4H-carborundum, initial symmetry P63mc by non-SCC DFTB (tight binding) -> relative energy vs. the R3m polymorph 2.32 meV atom⁻¹